Relaxed structures from a DFT study of HCN adsorbed on Rh(100)

They can include metastable forms and reference structures, such as a clean host or a free molecule. Learned potentials proposed many of the starting structures, and made any amorphous part.

A slab (CHNRh80), relaxed in rev-vdW-DF2 with the first 48 atoms held:
83
Lattice="10.7803 0 0 0 10.7803 0 0 0 22.5" pbc="T T F"
Rh 0 0 6
Rh 2.695 0 6
Rh 5.39 0 6
Rh 8.085 0 6
Rh 0 2.695 6
Rh 2.695 2.695 6
Rh 5.39 2.695 6
Rh 8.085 2.695 6
Rh 0 5.39 6
Rh 2.695 5.39 6
Rh 5.39 5.39 6
Rh 8.085 5.39 6
Rh 0 8.085 6
Rh 2.695 8.085 6
Rh 5.39 8.085 6
Rh 8.085 8.085 6
Rh 1.347 1.347 7.906
Rh 4.043 1.347 7.906
Rh 6.738 1.347 7.906
Rh 9.433 1.347 7.906
Rh 1.347 4.043 7.906
Rh 4.043 4.043 7.906
Rh 6.738 4.043 7.906
Rh 9.433 4.043 7.906
Rh 1.347 6.738 7.906
Rh 4.043 6.738 7.906
Rh 6.738 6.738 7.906
Rh 9.433 6.738 7.906
Rh 1.347 9.433 7.906
Rh 4.043 9.433 7.906
Rh 6.738 9.433 7.906
Rh 9.433 9.433 7.906
Rh 0 0 9.811
Rh 2.695 0 9.811
Rh 5.39 0 9.811
Rh 8.085 0 9.811
Rh 0 2.695 9.811
Rh 2.695 2.695 9.811
Rh 5.39 2.695 9.811
Rh 8.085 2.695 9.811
Rh 0 5.39 9.811
Rh 2.695 5.39 9.811
Rh 5.39 5.39 9.811
Rh 8.085 5.39 9.811
Rh 0 8.085 9.811
Rh 2.695 8.085 9.811
Rh 5.39 8.085 9.811
Rh 8.085 8.085 9.811
Rh 1.344 1.342 11.73
Rh 4.043 1.343 11.732
Rh 6.741 1.342 11.73
Rh 9.433 1.357 11.731
Rh 1.351 4.038 11.724
Rh 4.043 4.043 11.723
Rh 6.735 4.038 11.724
Rh 9.433 4.04 11.728
Rh 1.355 6.731 11.719
Rh 4.043 6.744 11.737
Rh 6.73 6.731 11.719
Rh 9.433 6.734 11.732
Rh 1.341 9.439 11.741
Rh 4.043 9.431 11.742
Rh 6.744 9.439 11.741
Rh 9.433 9.434 11.733
Rh 0.008 2.708 13.549
Rh 8.077 2.708 13.549
Rh 0.008 5.378 13.548
Rh 8.077 5.378 13.548
Rh 2.697 0.007 13.552
Rh 5.388 0.007 13.552
Rh 2.694 2.696 13.553
Rh 5.391 2.696 13.553
Rh 2.692 5.388 13.551
Rh 5.394 5.388 13.551
Rh 2.687 8.076 13.553
Rh 5.399 8.076 13.553
Rh 8.093 8.053 13.632
Rh 10.773 8.053 13.632
Rh 0.041 0.013 13.672
Rh 8.044 0.013 13.672
N 9.433 10.148 14.907
C 9.433 8.808 15.017
H 9.433 8.352 16.023

A slab (CHNRh80), relaxed in rev-vdW-DF2 with the first 48 atoms held:
83
Lattice="10.7803 0 0 0 10.7803 0 0 0 22.5" pbc="T T F"
Rh 0 0 6
Rh 2.695 0 6
Rh 5.39 0 6
Rh 8.085 0 6
Rh 0 2.695 6
Rh 2.695 2.695 6
Rh 5.39 2.695 6
Rh 8.085 2.695 6
Rh 0 5.39 6
Rh 2.695 5.39 6
Rh 5.39 5.39 6
Rh 8.085 5.39 6
Rh 0 8.085 6
Rh 2.695 8.085 6
Rh 5.39 8.085 6
Rh 8.085 8.085 6
Rh 1.347 1.347 7.906
Rh 4.043 1.347 7.906
Rh 6.738 1.347 7.906
Rh 9.433 1.347 7.906
Rh 1.347 4.043 7.906
Rh 4.043 4.043 7.906
Rh 6.738 4.043 7.906
Rh 9.433 4.043 7.906
Rh 1.347 6.738 7.906
Rh 4.043 6.738 7.906
Rh 6.738 6.738 7.906
Rh 9.433 6.738 7.906
Rh 1.347 9.433 7.906
Rh 4.043 9.433 7.906
Rh 6.738 9.433 7.906
Rh 9.433 9.433 7.906
Rh 0 0 9.811
Rh 2.695 0 9.811
Rh 5.39 0 9.811
Rh 8.085 0 9.811
Rh 0 2.695 9.811
Rh 2.695 2.695 9.811
Rh 5.39 2.695 9.811
Rh 8.085 2.695 9.811
Rh 0 5.39 9.811
Rh 2.695 5.39 9.811
Rh 5.39 5.39 9.811
Rh 8.085 5.39 9.811
Rh 0 8.085 9.811
Rh 2.695 8.085 9.811
Rh 5.39 8.085 9.811
Rh 8.085 8.085 9.811
Rh 1.342 1.344 11.73
Rh 9.439 1.341 11.741
Rh 4.038 1.351 11.724
Rh 6.731 1.356 11.719
Rh 1.343 4.043 11.732
Rh 4.043 4.043 11.723
Rh 6.744 4.043 11.737
Rh 9.431 4.043 11.742
Rh 1.342 6.741 11.73
Rh 4.038 6.735 11.723
Rh 6.731 6.73 11.719
Rh 9.439 6.744 11.741
Rh 1.357 9.433 11.731
Rh 4.04 9.433 11.728
Rh 6.734 9.433 11.732
Rh 9.434 9.433 11.733
Rh 2.708 0.008 13.549
Rh 5.378 0.008 13.548
Rh 2.708 8.077 13.549
Rh 5.378 8.077 13.548
Rh 0.007 2.697 13.552
Rh 2.696 2.694 13.553
Rh 5.388 2.692 13.551
Rh 8.076 2.687 13.553
Rh 0.007 5.388 13.552
Rh 2.696 5.391 13.553
Rh 5.388 5.394 13.551
Rh 8.076 5.399 13.553
Rh 8.053 8.093 13.632
Rh 8.053 10.773 13.632
Rh 0.013 0.04 13.672
Rh 0.013 8.045 13.672
N 10.147 9.432 14.908
C 8.807 9.432 15.017
H 8.351 9.434 16.022
